Relaxed structures from a DFT study of interstitial Cl near the interface of SiO2 on Si3N4

They can include metastable forms and reference structures, such as a clean host or a free molecule. Learned potentials proposed many of the starting structures, and made any amorphous part.

A periodic cell (ClH11N81O75Si97, net moment 1 μB), relaxed in HSE06:
265
Lattice="11.3 0 0 0 11.3 0 0.0291 0.0511 25.4063" pbc="T T T"
Si 6.876 8.628 0.228
O 6.316 10.151 0.151
N 1.777 6.483 0.349
Si 3.223 9.736 0.318
O 8.988 5.899 0.356
N 10.708 7.902 0.45
O 10.474 10.599 0.372
Si 9.633 2.24 0.721
O 4.986 5.934 0.819
N 4.193 8.374 0.825
N 1.681 9.282 0.889
O 11.084 2.939 0.956
Si 1.152 2.017 1.08
Si 6.101 4.8 1.124
N 3.787 11.148 1.103
N 8.307 3.099 1.314
Si 3.465 3.833 1.35
Si 5.518 10.916 1.296
Si 10 6.625 1.397
N 6.268 1.047 1.638
O 2.55 2.542 1.705
N 5.071 3.52 1.764
N 6.644 7.972 1.819
N 9.26 0.878 1.876
Si 10.614 11.132 1.926
N 11.193 5.518 2.002
Si 1.513 6.144 1.972
Si 7.773 1.606 2.103
N 0.676 0.884 2.24
N 2.698 4.971 2.346
N 7.106 5.288 2.448
Si 5.047 8.421 2.376
Si 1.31 9.202 2.587
Si 5.515 2.16 2.745
Si 8.035 3.901 2.819
N 5.217 10.057 2.809
N 9.149 7.112 2.894
N 10.99 9.773 2.885
Si 3.766 11.019 2.898
Si 7.399 6.931 2.955
H 10.285 9.047 2.951
N 1.478 7.55 3.083
N 7.071 2.558 3.431
Si 10.976 4.625 3.458
H 3.627 6.898 3.463
N 2.392 10.187 3.524
N 4.311 1.262 3.651
N 9.491 3.853 3.749
N 4.417 7.484 3.683
Si 0.709 1.7 3.845
N 0.871 3.431 3.752
Si 2.373 4.245 3.858
H 9.73 1.878 4.116
N 10.467 1.288 4.465
Si 9.656 6.722 4.53
N 11.163 6.002 4.642
N 6.828 7.389 4.579
N 2.419 5.671 4.739
Si 1.347 6.922 4.729
N 1.96 1.144 4.915
N 3.428 3.525 4.997
Si 3.524 1.862 5.115
N 8.439 5.561 5.113
Si 1.895 10.719 5.109
H 7.422 2.469 5.211
Si 5.246 7.204 5.158
Si 9.033 4.029 5.466
N 0.329 10.412 5.682
Si 10.287 0.307 5.79
N 9.268 7.783 5.842
Si 7.788 6.856 5.92
N 8.069 2.717 5.968
Si 3.315 4.988 5.963
N 4.876 5.661 6.017
N 1.861 7.696 6.218
N 3.074 10.141 6.246
N 8.924 10.681 6.278
H 10.844 5.018 6.38
H 5.556 10.667 6.427
N 5.065 8.271 6.553
N 4.182 1.532 6.689
N 10.172 4.316 6.666
Si 3.358 8.521 6.8
Si 9.297 9.084 6.894
Si 4.284 11.129 6.975
N 10.733 0.846 7.328
N 2.292 5.166 7.375
Si 5.8 5.269 7.429
N 7.006 6.555 7.393
Si 0.357 10.635 7.388
Si 7.476 2.488 7.557
N 6.07 3.541 7.654
Si 1.839 6.788 7.745
N 7.695 9.159 7.735
Si 7.982 10.893 7.749
Si 6.329 8.133 7.848
N 6.8 0.868 7.919
N 10.76 9.279 7.954
N 1.637 0.205 8.144
Si 4.684 2.544 8.091
N 0.594 3.155 8.272
Si 10.26 3.793 8.251
N 3.174 7.688 8.328
Si 0.54 1.492 8.414
N 8.936 2.711 8.51
Si 1.966 4.06 8.632
N 4.22 10.841 8.701
N 4.913 5.54 8.847
N 3.274 3.084 8.884
N 0.592 6.945 8.941
Si 5.668 0.367 9.236
N 8.882 11.156 9.186
Si 0.245 8.598 9.3
Si 4.308 7.012 9.439
Si 2.599 10.966 9.433
N 5.626 8.144 9.461
Si 9.418 1.451 9.58
N 10.229 4.856 9.595
H 5.286 4.981 9.604
N 5.101 1.855 9.709
N 1.697 9.543 9.861
N 11.097 1.261 9.971
N 1.72 4.829 10.164
H 9.392 4.812 10.155
Si 0.257 5.737 10.204
N 6.474 10.645 10.295
Si 3.571 2.291 10.416
N 2.415 0.989 10.667
Si 8.058 11.175 10.676
Si 5.881 9.134 10.84
N 10.916 8.674 10.893
N 8.451 1.571 10.977
N 3.879 6.485 11.031
H 8.809 7.033 11.049
Si 2.941 5.016 11.347
Si 0.66 0.849 11.369
Si 1.186 9.203 11.46
N 3.68 3.471 11.71
N 11.181 6.246 11.84
Si 9.985 7.532 11.773
O 7.063 8.74 11.916
N 4.487 9.163 11.91
N 8.717 10.752 12.228
Si 3.781 7.628 12.314
N 0.964 10.667 12.27
N 2.054 8.006 12.392
Si 9.093 1.163 12.487
N 10.798 1.579 12.59
O 2.249 5.412 12.775
O 5.617 4.73 12.942
Si 1.169 6.609 12.927
Si 7.452 9.931 12.997
N 6.103 11.055 13.027
Si 4.536 3.528 13.254
N 9.627 8.161 13.325
Si 4.63 10.233 13.309
H 10.195 8.976 13.524
O 3.283 11.115 13.509
O 5.416 2.233 13.59
O 8.049 1.635 13.663
N 4.676 7.047 13.748
Si 1.724 10.737 13.788
Si 6.52 1.138 13.949
Si 6.029 5.957 13.915
O 7.473 6.75 13.888
Si 0.126 1.866 14.13
O 1.183 3.075 14.199
O 0.855 6.876 14.505
Si 8.426 7.939 14.523
O 0.95 0.559 14.616
O 3.602 3.725 14.61
N 7.583 9.438 14.646
O 1.541 9.417 14.667
N 4.865 9.541 14.893
O 10.252 2.121 15.185
Si 4.538 7.913 15.238
O 6.228 5.163 15.324
Si 2.247 3.285 15.417
Si 1.554 8.012 15.445
O 6.406 0.525 15.462
Si 6.3 10.188 15.626
O 3.071 7.618 15.821
O 9.117 7.763 15.969
O 2.428 1.876 16.25
O 5.652 7.398 16.325
O 1.532 4.363 16.446
Si 6.35 5.971 16.715
Si 10.24 1.972 16.785
O 10.511 5.801 16.831
O 0.843 8.229 16.866
O 8.751 1.535 17.159
Si 9.314 6.798 17.248
O 6.168 9.962 17.239
O 0.096 0.967 17.271
Si 1.7 0.892 17.371
Si 0.208 4.656 17.381
O 7.835 6.111 17.355
O 10.564 3.366 17.488
O 1.982 10.57 17.472
O 5.476 5.125 17.736
Si 1.218 9.253 18.077
O 4.68 2.787 18.39
Si 7.969 1.789 18.538
O 7.269 3.249 18.579
Si 5.848 10.759 18.62
O 6.841 0.695 18.712
O 2.275 1.553 18.735
Si 5.797 3.909 18.732
O 9.699 7.515 18.666
O 11.079 9.722 18.657
O 4.394 0.148 18.767
O 0.589 5.048 18.884
Si 3.837 1.626 19.141
O 2.051 8.393 19.201
Si 10.01 8.872 19.526
O 9.038 1.512 19.703
O 8.57 9.544 19.774
O 6.052 9.823 19.935
O 5.725 4.63 20.17
O 3.785 6.539 20.2
Si 0.72 4.906 20.483
Si 2.456 7.446 20.476
O 3.93 2.08 20.687
O 1.851 3.778 20.709
O 1.275 6.393 20.909
Si 7.387 9.807 20.858
O 10.698 8.874 21.007
Si 4.799 5.6 21.069
Si 8.972 0.983 21.226
O 10.644 4.393 21.231
Si 3.129 3.212 21.514
O 7.707 11.278 21.501
O 10.301 0.139 21.559
O 2.836 8.425 21.724
O 8.925 2.37 22.049
O 3.984 4.517 21.962
O 5.723 6.553 21.964
O 7.278 8.665 22.008
Si 10.897 10.056 22.124
O 1.178 10.326 22.377
Si 10.015 3.497 22.471
O 2.638 2.437 22.817
Cl 10.322 6.778 22.862
Si 6.754 7.383 22.87
Si 2.206 9.229 22.969
O 11.259 2.663 23.055
O 7.971 6.367 23.279
O 10.172 9.638 23.502
Si 1.397 2.922 23.699
O 9.247 4.228 23.712
O 1.457 4.598 23.763
O 1.277 8.2 23.814
O 3.665 6.538 24.028
O 3.248 9.825 24.07
N 6.091 7.785 24.394
Si 8.293 5.285 24.474
Si 2.527 5.498 24.6
H 9.531 1.786 24.766
O 1.515 1.876 24.932
O 6.882 4.722 25.066
Si 9.959 9.304 25.07
O 3.349 4.239 25.21
Si 4.691 7.166 25.153
O 8.435 8.875 25.257
Si 1.064 8.011 25.4

A periodic cell (ClH11N81O75Si97, charge -1), relaxed in HSE06:
265
Lattice="11.3 0 0 0 11.3 0 0.0291 0.0511 25.4063" pbc="T T T"
Si 1.04 7.952 0
Si 6.885 8.622 0.221
O 6.34 10.154 0.16
Si 3.239 9.743 0.306
O 8.952 5.93 0.442
N 1.791 6.479 0.357
O 10.484 10.608 0.358
N 10.74 7.949 0.556
Si 9.641 2.264 0.711
O 5.011 5.936 0.822
N 4.203 8.38 0.826
N 1.703 9.287 0.888
O 11.095 2.96 0.956
Si 1.172 2.048 1.078
Si 6.187 4.828 1.06
N 3.808 11.155 1.097
N 8.313 3.1 1.326
Si 3.516 3.859 1.349
Si 5.54 10.917 1.299
Si 10.011 6.636 1.421
N 6.294 1.043 1.649
O 2.571 2.577 1.703
N 5.123 3.532 1.735
N 6.653 7.977 1.825
N 9.288 0.892 1.883
Si 10.638 11.146 1.906
N 11.213 5.528 2.026
Si 1.532 6.148 1.977
Si 7.798 1.609 2.113
N 0.698 0.906 2.236
N 2.734 4.989 2.356
Si 5.056 8.426 2.371
N 7.109 5.294 2.475
Si 1.323 9.211 2.576
Si 5.538 2.177 2.728
Si 8.04 3.911 2.818
N 5.225 10.062 2.815
N 9.163 7.124 2.929
H 10.309 9.072 2.934
N 11.012 9.802 2.891
Si 3.779 11.03 2.887
Si 7.413 6.933 2.954
N 1.49 7.561 3.091
N 7.088 2.558 3.444
Si 10.989 4.634 3.467
H 3.654 6.883 3.456
N 2.405 10.198 3.522
N 4.322 1.278 3.64
N 4.422 7.494 3.688
Si 0.724 1.712 3.837
N 0.887 3.442 3.759
N 9.501 3.864 3.756
Si 2.391 4.254 3.854
H 9.742 1.87 4.093
N 10.485 1.308 4.474
Si 9.665 6.725 4.548
N 6.839 7.391 4.592
N 2.424 5.676 4.747
N 11.173 6.008 4.667
Si 1.354 6.93 4.725
N 1.972 1.153 4.918
N 3.44 3.533 5.003
Si 3.538 1.87 5.103
N 8.453 5.562 5.147
Si 1.905 10.728 5.098
H 7.433 2.472 5.203
Si 5.256 7.212 5.155
Si 9.045 4.025 5.464
N 0.34 10.422 5.685
Si 10.297 0.317 5.786
Si 7.793 6.858 5.931
N 9.273 7.786 5.864
N 8.075 2.716 5.971
Si 3.321 4.993 5.963
N 4.879 5.671 6.027
N 1.868 7.703 6.221
N 3.076 10.148 6.25
N 8.931 10.69 6.28
H 10.873 4.989 6.362
H 5.56 10.672 6.435
N 5.068 8.278 6.556
N 4.189 1.538 6.69
N 10.199 4.292 6.657
Si 3.361 8.527 6.798
Si 9.299 9.092 6.898
Si 4.285 11.136 6.974
N 10.737 0.851 7.332
N 2.297 5.172 7.381
Si 5.803 5.279 7.434
N 7.008 6.564 7.407
Si 0.365 10.642 7.385
Si 7.479 2.496 7.554
N 6.074 3.549 7.66
Si 1.844 6.795 7.741
N 7.695 9.171 7.74
Si 7.985 10.902 7.746
Si 6.329 8.142 7.846
N 6.804 0.877 7.923
N 10.765 9.29 7.958
N 1.641 0.211 8.149
Si 4.689 2.55 8.087
Si 10.267 3.795 8.246
N 0.601 3.157 8.287
N 3.176 7.695 8.331
Si 0.543 1.495 8.416
N 8.938 2.72 8.515
Si 1.971 4.067 8.633
N 4.223 10.848 8.704
N 3.278 3.089 8.886
N 4.916 5.544 8.853
N 0.598 6.953 8.944
Si 5.67 0.375 9.235
N 8.883 11.162 9.188
Si 0.25 8.605 9.298
Si 4.309 7.018 9.438
Si 2.603 10.97 9.434
N 5.625 8.15 9.462
Si 9.42 1.456 9.578
N 10.233 4.864 9.589
H 5.29 4.988 9.611
N 5.103 1.861 9.712
N 1.701 9.549 9.866
N 11.098 1.262 9.973
H 9.391 4.825 10.141
N 1.72 4.834 10.167
Si 0.259 5.744 10.201
N 6.473 10.652 10.298
Si 3.573 2.296 10.415
N 2.418 0.993 10.671
Si 8.058 11.181 10.674
Si 5.877 9.141 10.837
N 10.916 8.68 10.892
N 8.452 1.575 10.977
N 3.877 6.491 11.032
H 8.811 7.038 11.043
Si 2.94 5.022 11.348
Si 0.662 0.854 11.369
Si 1.185 9.208 11.461
N 3.674 3.473 11.712
N 11.18 6.252 11.84
Si 9.985 7.537 11.769
O 7.058 8.743 11.915
N 4.482 9.168 11.908
N 8.713 10.755 12.228
Si 3.776 7.634 12.312
N 0.962 10.671 12.272
N 2.051 8.012 12.393
Si 9.092 1.166 12.486
N 10.796 1.584 12.589
O 2.247 5.418 12.777
O 5.605 4.734 12.932
Si 1.167 6.615 12.93
Si 7.448 9.934 12.995
N 6.098 11.057 13.025
Si 4.529 3.53 13.255
N 9.618 8.162 13.32
Si 4.623 10.236 13.307
H 10.189 8.973 13.527
O 3.279 11.121 13.512
O 5.417 2.238 13.586
O 8.045 1.635 13.662
N 4.664 7.048 13.747
Si 1.719 10.742 13.791
Si 6.516 1.14 13.948
Si 6.017 5.959 13.908
O 7.462 6.751 13.882
Si 0.123 1.874 14.129
O 1.186 3.078 14.196
O 0.851 6.886 14.506
Si 8.417 7.938 14.519
O 0.936 0.56 14.614
O 3.598 3.719 14.614
N 7.576 9.439 14.643
O 1.539 9.422 14.67
N 4.858 9.537 14.885
O 10.248 2.142 15.177
Si 4.529 7.911 15.239
O 6.212 5.153 15.31
Si 2.242 3.281 15.423
O 6.397 0.525 15.458
Si 1.544 8.02 15.455
Si 6.289 10.187 15.622
O 3.062 7.624 15.826
O 9.111 7.755 15.96
O 2.408 1.864 16.245
O 5.647 7.386 16.316
O 1.533 4.359 16.453
Si 6.344 5.955 16.705
Si 10.22 1.986 16.779
O 10.514 5.789 16.801
O 0.821 8.239 16.868
O 8.716 1.578 17.122
Si 9.312 6.775 17.231
O 6.142 9.954 17.226
O 0.065 0.964 17.257
O 7.836 6.082 17.319
Si 1.67 0.891 17.376
Si 0.208 4.657 17.393
O 10.565 3.366 17.493
O 1.937 10.57 17.491
O 5.482 5.109 17.728
Si 1.18 9.248 18.102
O 4.676 2.793 18.378
Si 7.96 1.778 18.529
O 7.266 3.241 18.625
Si 5.82 10.765 18.604
O 4.365 0.161 18.739
O 6.814 0.699 18.663
O 2.252 1.57 18.725
O 9.684 7.47 18.653
O 11.042 9.686 18.703
Si 5.793 3.91 18.752
O 0.567 5.062 18.891
Si 3.818 1.64 19.127
O 2.028 8.397 19.208
O 9.059 1.421 19.639
Si 9.971 8.808 19.553
O 8.529 9.486 19.761
O 6.018 9.83 19.91
O 3.709 6.493 20.138
O 5.704 4.655 20.171
Si 0.674 4.922 20.505
Si 2.421 7.434 20.48
O 3.908 2.097 20.666
O 1.812 3.788 20.713
Si 7.35 9.793 20.844
O 1.227 6.408 20.912
O 10.626 8.732 21.041
Si 4.744 5.618 21.052
Si 8.995 0.923 21.181
O 10.594 4.403 21.219
Si 3.095 3.217 21.506
O 7.687 11.272 21.45
O 10.278 11.314 21.52
O 2.853 8.4 21.721
O 3.956 4.517 21.948
O 5.573 6.669 21.911
O 8.982 2.312 21.966
O 7.211 8.687 22.003
Si 10.879 9.944 22.124
O 1.161 10.26 22.322
Si 9.98 3.497 22.474
O 2.616 2.396 22.785
Si 6.684 7.378 22.84
Si 2.225 9.221 22.964
O 11.252 2.689 23.057
O 7.811 6.3 23.132
Cl 10.466 6.388 23.49
O 10.185 9.553 23.518
Si 1.398 2.917 23.686
O 9.073 4.052 23.696
O 1.528 4.571 23.739
O 1.321 8.224 23.841
O 3.673 6.548 24.035
O 3.264 9.859 24.053
Si 8.475 5.428 24.353
N 6.079 7.813 24.387
Si 2.542 5.5 24.598
H 9.556 1.769 24.773
O 1.526 1.885 24.932
O 7.001 4.84 25.055
Si 9.976 9.281 25.096
O 3.381 4.256 25.215
Si 4.707 7.164 25.157
O 8.451 8.866 25.283
